Simulation summary

[HSE06] In5AgTe8(1 0 1) surface (space group P-42m), terminated by 2 Te, with 2 In beneath, from the bulk band edges: ionization energy = 5.60 eV
[HSE06] Fe2GeO5(0 0 1) surface (space group P-1), terminated by 2 O, with Fe and O beneath, from the bulk band edges: ionization energy = 7.90 eV
[HSE06] C10H18MnN2O8(0 1 0) surface (space group P21/c), terminated by 2 H (out of 3 H), with CH (out of CH2O), H, HN, CH, HO (out of CH2O), CO, H (out of 3 H) and CO2 beneath, from the bulk band edges: ionization energy = 4.89 eV
[r2SCAN] BiGaNi2Zr2(0 0 1) surface (space group I-42d), terminated by 2 Ni, with Zr beneath, from the bulk band edges: ionization energy = 4.45 eV
[r2SCAN+rVV10] BiSbTe3(0 0 1) surface (space group P2/m), terminated by 2 Te, with BiSb beneath, from the bulk band edges: ionization energy = 4.89 eV
[HSE06] dibarium trisilicate(1 0 2) surface (space group P21), terminated by 2 Ba, with 2 O and 2 O beneath, from the bulk band edges: ionization energy = 5.07 eV
[HSE06] C6H12N2O6P2Zn2(0 1 1) surface (space group P21/c), terminated by a half layer of C, with ONH3 beneath, from the bulk band edges: ionization energy = 6.39 eV
[HSE06] Cu2Rb3Cl7(0 1 0) surface (space group Ccce), Cl-terminated, with Rb beneath, from the bulk band edges: ionization energy = 6.03 eV
[r2SCAN] CuSrBaO3(1 0 0) surface (space group C2/m), BaSrO2-terminated, with Cu2O2 beneath, from the bulk band edges: ionization energy = 2.31 eV
[HSE06] perovskite YFO(0 0 1) surface, terminated by 2 O, with O beneath, from the bulk band edges: ionization energy = 6.51 eV
[HSE06] Cd2SnAs4 (space group Pnma), (101) surface, ending in Cd2As over As, from the bulk band edges: ionization energy = 4.66 eV
[r2SCAN] Mo2Zn3O9(1 0 0) surface (space group P21/m), O-terminated, with Mo beneath, from the bulk band edges: ionization energy = 7.77 eV
[HSE06] Ag3CuO2 (space group R-3m), (10-11) surface, ending in half a plane of Ag over O, from the bulk band edges: ionization energy = 6.22 eV
[HSE06] VNb6Rb2Cl18(11-20) surface (space group R-3), terminated by a half layer of Cl, with 2 Cl, Cl, Nb, a half layer of Cl and NbCl beneath, from the bulk band edges: ionization energy = 5.57 eV
[HSE06] Ba2ZnS3 (space group Pnma), (100) surface, ending in Ba over S and S, from the bulk band edges: ionization energy = 4.32 eV
[r2SCAN] olivine Mn2GeS4(1 2 1) surface, S-terminated, with 2 S beneath, from the bulk band edges: ionization energy = 5.60 eV